{"compound": "Si(100)-(2×1) slab with one OH at the same end of every dimer in a row and one H at the opposite end", "system": "Ge atom (in Cl3Ge; bonded to 3 Cl, and to Si of the surface) of reacted GeCl4 (split into Cl3Ge (on Si) and Cl (on Si)), coverage 0.85 per nm²", "method": "r2SCAN ΔSCF on r2SCAN+rVV10 geometries", "remark": "not checked against measurements; the surface is metastable, as it has a lower form; includes a rearrangement of the slab; a 3p hole stands in for the 3d one; other products may be lower", "XPS chemical shift of Ge 3d5/2 vs. Ge bonded to 4 Cl in GeCl₄(g) [eV]": -3.41, "ΔBE_initial(Ge 3d5/2) vs. Ge bonded to 4 Cl in GeCl₄(g) [eV]": -1.50, "final-state relaxation contribution to the Ge 3d5/2 chemical shift from germanium bonded to 4 chlorine atoms in the free GeCl₄ molecule [eV]": -1.91}
{"compound": "surface-fluorinated monoclinic HfO₂(001) bearing 7.6 bridging fluorine atoms per square nanometer", "system": "Ge atom (bonded to 4 H) of intact adsorbed GeH4, coverage 0.95 per nm²", "method": "HSE06 ΔSCF on r2SCAN+rVV10 geometries", "remark": "not checked against measurements; one of several forms of this termination; the surface is metastable, as it has a lower form; a 3p hole stands in for the 3d one", "XPS chemical shift of Ge 3d5/2 vs. Ge bonded to 4 H in GeH₄(g) [eV]": -0.20}
{"compound": "α-cristobalite SiO₂(101) surface with 4.9 single silanol groups per nm²", "system": "Ge atom (in C6H18Cl2GeSbSi2; bonded to 2 Cl and Sb, and to O of the surface) of the adsorbed product of the step O-GeCl3* + Sb(SiMe3)3 → O-GeCl2(Sb(SiMe3)2)* + SiMe3Cl (earlier: GeCl4 binds at O-H and loses Cl as HCl), coverage 0.61 per nm²", "method": "HSE06 ΔSCF on r2SCAN+rVV10 geometries", "remark": "not checked against measurements; a 3p hole stands in for the 3d one; the product may have lower forms; less sure, as electrons probably drifted into a level that the hole pulls down", "XPS chemical shift of Ge 3d5/2 vs. Ge bonded to 4 Cl in GeCl₄(g) [eV]": -2.03}